a shorted capacitor of wurtzite Al0.75Y0.25N (0001) between Hf-ended HfN(111) electrodes, 8 cation planes thick, ordered alloy with zigzag chains of the rarer cation, rock-salt HfN strained to fit the film, abrupt single-domain model / TASK on r²SCAN+rVV10 geometries (remark: the same calculation in r2SCAN+rVV10 missed its lab check; includes any change in the interface's bonding) / change in electron Schottky barrier height on polarization reversal (P away from minus toward the electrode) -0.52 eV
hydroxylated monoclinic ZrO2(-111), with 4.5 bridging OH per nm², C atom (bonded to 3 H and N; one of 8 alike) of intact adsorbed Sn(NMe2)4, coverage 0.75 per nm² / HSE06 ΔSCF on r²SCAN+rVV10 geometries (remark: its lab check passed, but had no case like this; a bond of the surface opens) / C 1s BE (vs. E_vac of the adsorbate-free surface, one-point calibration to experiment) 289.80 eV
cubic scandium(III) oxide, (Mg_Sc–N_O) defect complex, charge +1, C1 symmetry, local vibrational mode: the only one, mainly a stretch of O-N / r2SCAN (remark: its lab check passed, but had no case like this) / harmonic wavenumber shift Δν for ¹⁵N-for-¹⁴N substitution at the defect's nitrogen atom -17.9 cm⁻¹ / harmonic wavenumber shift Δν for ¹⁸O-for-¹⁶O substitution at one oxygen atom 1.41 Å from the defect's nitrogen -24.4 cm⁻¹
4H-carborundum (space group P63mc, no. 186), Nb_C, 4H structure, niobium off-center at the quasicubic carbon site, in the +1 charge state / r²SCAN + T-matrix (remark: not checked against measurements; the defect's scattering is probably a little low; a charged defect's resonance can depend on the cell's size) / ν_res, lowest resonant scattering frequency of phonons, sharp or broad, from phase shifts 4.0 THz
α-cristobalite SiO2(101) with 4.9 single silanols per nm², reaction O-Zr(NEtMe)2(OH)* + H2O → O-Zr(NEtMe)(OH)2* + HNEtMe (co-reactant's ligand exchange; following O-H* + Zr(NEtMe)4 → O-Zr(NEtMe)3* + HNEtMe and then O-Zr(NEtMe)3* + H2O → O-Zr(NEtMe)2(OH)* + HNEtMe; the grafted Zr is bonded to one O and one OH of the surface), 1.63 nm² cell / transition-state theory on r²SCAN+rVV10 (remark: this method missed its lab check on barriers) / log10(k/s⁻¹) from the adsorbed state at 100 °C 9.1 / log10(k/s⁻¹) from the adsorbed state at 200 °C 9.7 / log10(k/s⁻¹) from the adsorbed state at 300 °C 10.0 / log10(k/s⁻¹) from the adsorbed state at 400 °C 10.3
the aqueous cleavage of the Ge-O bond of Ge(OH)-OGeOH (a cluster model of GeO) by acid hydrolysis with H3O⁺, 3 further explicit waters, etchant at 1 mol/L, associative path / ωB97M-V/C-PCM//B3LYP-D4 (remark: this method missed its lab check; the change with temperature is unreliable) / log10 of the reaction rate per bond in 1/s from the Eyring equation at 80 °C with 1 M etchant 6.1 / log10 of the reaction rate per bond in 1/s from the Eyring equation at 160 °C with 1 M etchant 5.4
a-InGaO (In:Ga = 2:1), O atom (bonded to 2 In and 1 Ga; 2.49 Å from the defect) at interstitial H (charge -1; as H on metal; nearest metals In at 1.7 Å, Ga at 2.6 Å, In at 2.8 Å, In at 3.0 Å and In at 3.4 Å) / r2SCAN (remark: not checked against measurements; a learned potential made the glass; usually not the lowest form at this charge; includes a lasting rearrangement of the glass; without the cell's charged background, about 0.2 eV higher per unit of positive charge; with the core hole its sign may differ) / O 1s binding energy shift in the initial-state approximation, relative to the O mean in the pristine film 0.27 eV / O 1s binding energy shift in the initial-state approximation, relative to the same atom without the defect -0.06 eV
gaseous V(NtBu)H2, name: (tert-butylimido)dihydridovanadium / ωB97M-V//ωB97X-D3(BJ) (remark: not checked against measurements) / AEA 1.67 eV
wurtzite aluminium nitride, vanadium-on-aluminum substitution, charge -1, spin 3/2, about C1 symmetry, nucleus: Al with 4 N at 1.86 to 1.91 Å, 3.03 Å from the atom with the most spin / HSE06 (remark: the isotropic part lacks core polarization) / isotropic hyperfine parameter a for ²⁷Al 4.71 MHz / axial part b of the aluminum-27 hyperfine interaction (A∥ = A_iso + 2b) 0.66 MHz
polar Pca2_1 Hf0.5Zr0.5O2(001) slab between the Ti faces of two TiN(111) electrodes shorted together, 8 cation planes thick, ordered alloy, rock-salt TiN strained to fit the film, single domain, polarization counted from cubic fluorite, with Si in place of all the outermost cations at its top interface, polarized away from the top interface / RPBE on r²SCAN+rVV10 geometries (remark: not checked against measurements; an interface reacted; the film became distorted at an interface; the reference film became distorted at an interface) / ΔΦBn (top interface, vs. stoichiometric interface) 0.59 eV
hydrogen interstitial (H_i) in amorphous In-Si oxide with In:Si = 5:1, realization no. 3 of the 155-atom cell / DD-PBE0 + transition-state theory with r²SCAN prefactors (remark: a learned potential made the glass; the activation energy is too high, to judge by measurements on In-Ga-Zn oxides) / common logarithm of the defect's diffusion coefficient in cm² s⁻¹, charge state +1, 100 °C -21.0 / common logarithm of the defect's diffusion coefficient in cm² s⁻¹, charge state +1, 200 °C -16.8 / common logarithm of the defect's diffusion coefficient in cm² s⁻¹, charge state +1, 300 °C -14.1 / common logarithm of the defect's diffusion coefficient in cm² s⁻¹, charge state +1, 400 °C -12.1
a-GaZnO (Ga:Zn = 2:1), O atom (neighbours Ga at 1.86 Å (which has 4 O), Ga at 1.89 Å (4 O), Ga at 1.90 Å (4 O)), quenched structure 8, no defects / r²SCAN ΔSCF (remark: not checked against measurements; a learned potential made the glass) / core-electron binding energy shift ΔCEBE of O 1s from the O mean in the defect-free film 0.50 eV
amorphous indium gallium zinc oxide with an atomic ratio of In:Ga:Zn = 2:3:1, O atom (bonded to 2 In and 1 Ga; 2.83 Å from the defect) at an O vacancy with one H 3.9 Å away (charge -1; as H on metal; the missing O was bonded to 1 In, 2 Ga and 1 Zn; the metals nearest to the vacant site are Zn at 1.5 Å, Ga at 1.8 Å, Ga at 2.1 Å, Zn at 2.6 Å and In at 3.6 Å) / LAK on r²SCAN geometries (remark: such values missed their lab check; a learned potential made the glass; metals trap two of the electrons, and in HSE06 such forms are almost never as stable as charge +1) / ¹⁷O C_Q 5.31 MHz
the aqueous cleavage of the Ge-F bond of Ge(OH)3-F by HF, 3 further explicit waters, etchant at 1 mol/L, associative path / DLPNO-CCSD(T)/CBS//B3LYP-D4 plus ωB97M-V/SMD solvation (remark: this method missed its lab check) / Gibbs free energy barrier at 25 °C (largest rise from the reactants or any preceding minimum) 36.1 kJ/mol / log10 of the reaction rate per bond in 1/s from the Eyring equation at 25 °C with 1 M etchant 6.5
bulk InSb (F-43m) in which 3.12% of the indium sites are occupied by yttrium (impurity density 4.5×10²⁰ cm⁻³), periodically repeated neutral impurity, at the pure host's r2SCAN+rVV10 lattice constants, SOC not included / TASK on r²SCAN geometries (remark: the same calculation in HSE06 missed its lab check) / computed Δ(EC − EV) on doping for the host-like band edges 0.156 eV
Mo3Al (space group Pm-3n, no. 223), Sn_Mo / optB86b-vdW on r²SCAN geometries (remark: not checked against measurements) / solution energy of Sn relative to bulk Sn and bulk Mo 2.25 eV